Computed values

When Ga substituting for Si (site 2 of 4) in Pd3NiSi4 in Pm (1 in 16) is calculated with MS1, the density of states within about 0.4 eV of the Fermi level is 0.273 states/eV per atom.